Simulation summary

At the r2SCAN+rVV10 level, LaSbTe (Pnma) shows a computed E_gap of 0.0 eV.
According to DFT-PBEsol, Na2S2O7 (C2) has a theoretical density of 2.45 g cm⁻³. When Na2S2O7 (P-1) is measured, the density is 2.7 g/cm³.
At the DFT-r2SCAN level, NaRhF₆ (R3̄) shows a largest local moment of 1.01 Bohr magnetons, a spontaneous magnetization of 0.21 T and a magnetic energy difference ΔE = E_other − EFM (lowest-energy other order) of 0.0 meV per magnetic atom.
At the r2SCAN+rVV10 level, MnPtSe3 (R-3) shows a theoretical density of 7.74 g cm⁻³, an E_hull (compound itself excluded from the hull) of 119 meV atom⁻¹ and an atomisation energy per atom of 4.06 eV per atom.
At the r2SCAN, harmonic level, SrSi₂ (P3̄m1) shows a r2SCAN-calculated lowest optical vibrational frequency at Γ (minus sign for imaginary modes) of 153 cm-1, an ω_max(Γ) (r2SCAN, no LO-TO splitting) of 420 cm-1, a r2SCAN frequency of the softest cell-doubling mode (imaginary shown as negative) of 80 cm-1, a largest imaginary phonon frequency (r2SCAN, given as negative, 0 if none) of 0 cm-1, an upper limit of the r2SCAN phonon spectrum of 420 cm-1 and a mean vibrational frequency from the r²SCAN functional of 217 cm-1.
According to derived from G0W0@HSE06, K2TlH3S3 (R3) (start: HSE06) has a G0W0 correction to the HSE06 band gap of 1.18 eV.
According to DFT-HSE06, Li3PO2F4 (Amm2) has a mean atomic volume of 13 Å^3/atom.
According to r2SCAN+U, KV2F5 (Imm2) has a largest altermagnetic splitting between spin-up and spin-down bands of 0.06 eV, an average altermagnetic spin splitting of 0.006 eV and an energy gain of the most stable altermagnetic configuration over the lowest non-altermagnetic one of 3.9 meV per magnetic atom.